DFT results

a Si dangling bond (backed by two Si and one O) with added Br near the interface of HfO2/SiO2 on Si(001) (d = 0.6 Å into Si, interface 1: upper Si(001)/SiO2) was studied in HISS (remark: one site in one model; the site was built around H, so may be tight; a lower structure may be missing; not checked against measurements), where its bromine binding energy (positive when bound, relative to the free atom) for a charge-conserving reaction at q = 0 equals 3.06 eV, its Br binding energy with respect to the isolated atom, Fermi energy at the valence-band edge of Si (positive if binding is favourable) equals 2.56 eV, its Eb vs. free Br atom (EF at Si midgap, positive if bound) equals 3.06 eV and its binding energy relative to an isolated Br atom with the Fermi level at the Si conduction band minimum (positive = bound) equals 3.06 eV. a near-interface Si dangling bond (Ge, O and Si back bonds) with extra Br in HfO2/SiO2/Si0.75Ge0.25(001) (Si0.75Ge0.25 strained to Si) (interface 1 (upper (001) face of Si0.75Ge0.25 under SiO2), 0.6 Å into Si0.75Ge0.25) was studied in HISS (remark: one site in one model; the site was built around H, so may be tight; a lower structure may be missing; not checked against measurements), where its bromine binding energy (positive when bound, relative to the free atom) for a charge-conserving reaction at q = 0 equals 3.02 eV, its binding energy (BE) relative to gas-phase atomic Br (EF − E_VBM = 0 in Si0.75Ge0.25, positive means bound) equals 2.67 eV, its Br removal energy referenced to the free atom at EF = (Ec + Ev)/2 of Si0.75Ge0.25 (positive if bound) equals 3.02 eV and its Br binding energy Eb (free-atom reference, positive if bound, EF at the Si0.75Ge0.25 CBM) equals 3.02 eV.